DFT results

A (100)-oriented surface of monoclinic zinc metasilicate (ZnSiO$_{3}$) (C2/m) (14.9 Å film) was studied in PBE, where its CBM depth below vacuum equals 5.00 eV.
Within HSE06@PBE, a (0001) film of Si3N4 (about 7 Å thick, with Sb for the outermost N) is found to have a calculated energy gap of 2.31 eV.
Within r2SCAN, a D019 Ir$_{3}$W(0001) slab (11.0 Å film) is found to have an E$_{surf}$ of 2.76 J/m2.
Within LDA, a 3C-carborundum(110) slab (7.7 Å film, hydrogen-capped) is found to have a CBM depth below vacuum of 3.30 eV.
The (010) surface of SnGeO4 (Cmmm) (13.1 Å film) was studied in LDA, where its VBM depth below vacuum equals 7.76 eV.
MnP-type nickel monogermanide was studied in PW91 (remark: doubtful: it includes the strain energy of another functional's geometry), where its ΔE$_{f}$ equals -0.29 eV per atom.
Within LDA, trigonal Fe$_{6}$ZrSi$_{3}$Ge$_{3}$ (P3m1) (remark: not the ground state) is found to have a density of states within about 0.4 eV of the Fermi energy of 0.980 states/eV per atom, a DOS spin polarization near E$_{F}$ of -44.07 % and a highest spin magnetic moment among all atomic sites of 1.162 Bohr magnetons.
Within PBE0@PBE, a trigonal ordered CdSe$_{0.5}$Te$_{0.5}$(11$\bar{2}$0) slab (P3m1) (9.1 Å film) is found to have a calculated minimum direct energy gap of 2.821 eV.
SrTaNb2C6 (Cm) was studied in PBE, where its ΔE$_{f}$ equals 0.10 eV per atom.
Within r²SCAN+D3(BJ), iron at the tungsten position (FeW) in trigonal ordered W$_{0.5}$Mo$_{0.5}$SSe (P$\bar{3}$m1) (1 in 6) is found to have a cell length a of 3.239 Å, a lattice parameter c of 25.26 Å, an average distance from the impurity site to the 6 nearest atoms of 2.456 Å and a lattice volume change on a per-atom basis of -0.247 %.
Within PBEsol, an ilmenite cadmium metastannate(11$\bar{2}$0) slab (R$\bar{3}$) (11.0 Å film) is found to have a mean NN distance of 2.072 Å, a z$_{max}$ − z$_{min}$ of the slab's atomic positions of 10.14 Å and a smallest interatomic separation of 1.994 Å.
Within r2SCAN, an orthorhombic ordered W$_{0.5}$Mo$_{0.5}$Ge$_{0.5}$Si$_{1.5}$(010) slab (Amm2) (4.6 Å film) is found to have a density of states within about 0.2 eV of the Fermi energy of 0.604 states/eV per atom.